Simulation summary

amorphous SiO<sub>2</sub> with 4.1 OH/nm², reaction [CHO2]* + Hf(NMe2)4 → NMe2* + [CHO2]Hf(NMe2)3 (Hf(NMe2)4 = tetrakis(dimethylamido)hafnium) at a full inhibitor layer of HCOOH (bound by HCOOH + OH* → CHO2* + H2O; 4.1 per nm²), lateral cell area: 1.45 nm²
functional: optB88-vdW//r²SCAN+rVV10
remark: not checked against measurements; an unconfirmed saddle; one patch of a glass that a learned potential made; the slab has a lower form
transition-state energy relative to the separated reactants: 0.06 eV
reaction barrier from the adsorbed state: 1.13 eV